DFT results

- orthorhombic LaZnGe [Cmcm, orthorhombic]: r2SCAN elastic-constant Debye temperature TD 342.7 K
- tetragonal Cs₂SnCl₃Br [I4mm, tetragonal]: PBEsol elastic-constant Debye temperature TD 138.7 K
- tetragonal Y₂SiGeO₇ [P4₃, tetragonal]: HSE06 elastic-constant Debye temperature TD 536.9 K
- monoclinic Cs₂AuCdO [P2₁/m, monoclinic]: PBEsol elastic-constant Debye temperature TD 86.39 K
- RbAuSeS2 [C2/c]: PBEsol elastic-constant Debye temperature TD 133.2 K
- NaBi2NbO6 [P21/c]: PBEsol elastic-constant Debye temperature TD 324.1 K
- orthorhombic Hf₆MnZn₅ [Immm, orthorhombic]: SevenNet-0 (machine-learned potential) elastic-constant Debye temperature TD 140.0 K
- orthorhombic Sc₄CS₃ [Cmmm, orthorhombic]: HISS elastic-constant Debye temperature TD 637.4 K
- AgPdZnSi2 [C2]: r2SCAN elastic-constant Debye temperature TD 318.6 K
- orthorhombic ZrPtGa₂ [Pnma, orthorhombic]: PBEsol elastic-constant Debye temperature TD 353.3 K
- monoclinic La₄BBrCl₄ [C2/m, monoclinic]: PBEsol elastic-constant Debye temperature TD 162.8 K
- rhombohedral ScNi₃PtAu [R3m, rhombohedral]: r2SCAN elastic-constant Debye temperature TD 354.9 K
- orthorhombic Sr₃Sn₅ [Cmcm, orthorhombic]: PBEsol elastic-constant Debye temperature TD 204.5 K
- Zn2ZrGe2 [Cmcm]: PBEsol elastic-constant Debye temperature TD 352.6 K
- CrMn2C [Cmcm]: PBEsol elastic-constant Debye temperature TD 675.3 K
- orthorhombic Tl₂HgSe₂ [Pbam, orthorhombic]: r2SCAN elastic-constant Debye temperature TD 79.41 K
- triclinic Sn₂PbSi₃C₄Ge₂ [P1, triclinic]: PET-OMat-S (machine-learned potential) elastic-constant Debye temperature TD 327.5 K
- orthorhombic Sc₆Ir₅ [Immm, orthorhombic]: r2SCAN elastic-constant Debye temperature TD 321.3 K
- orthorhombic Sr₃Cu₂O₅ [Immm, orthorhombic]: PBEsol elastic-constant Debye temperature TD 459.0 K
- monoclinic LaPd [P2₁/m, monoclinic]: PBEsol elastic-constant Debye temperature TD 182.0 K
- rhombohedral LaTlSSe [R3m, rhombohedral]: PBEsol elastic-constant Debye temperature TD 195.2 K
- tetragonal ScHfZnIn [P4mm, tetragonal]: PBEsol elastic-constant Debye temperature TD 261.7 K
- tetragonal Ba₂Sr₂Se₃Te [I4/mmm, tetragonal]: PET-OMAD-S (machine-learned potential) elastic-constant Debye temperature TD 214.5 K
- orthorhombic Mg₄SnSe₅ [Imm2, orthorhombic]: PET-OMat-S (machine-learned potential) elastic-constant Debye temperature TD 141.2 K
- orthorhombic Pd₃Au₂Mg [Cmmm, orthorhombic]: EAM (force field) (remark: doubtful: it relaxed to a cell whose proportions differ from the given one's by over 8%) elastic-constant Debye temperature TD 215.3 K
- monoclinic La₄PdPS₂ [P2/m, monoclinic]: r2SCAN elastic-constant Debye temperature TD 261.1 K
- monoclinic FrAgSnCl₂F₄ [C2, monoclinic]: r2SCAN elastic-constant Debye temperature TD 130.3 K
- triclinic Al₂Si₂S₃O₃ [P1, triclinic]: SevenNet-l3i5 (machine-learned potential) elastic-constant Debye temperature TD 504.9 K
- monoclinic Cs₄TeSSe₄ [Cm, monoclinic]: MACE-MPA-0 (machine-learned potential) elastic-constant Debye temperature TD 115.4 K
- monoclinic Sn₄Ge₄TeSSe₆ [Pm, monoclinic]: SevenNet-l3i5 (machine-learned potential) elastic-constant Debye temperature TD 167.5 K
- rhombohedral BaZrP₂ [R-3m, rhombohedral]: PBEsol elastic-constant Debye temperature TD 341.5 K
- orthorhombic Cd₂YAg [Imm2, orthorhombic]: r2SCAN elastic-constant Debye temperature TD 208.1 K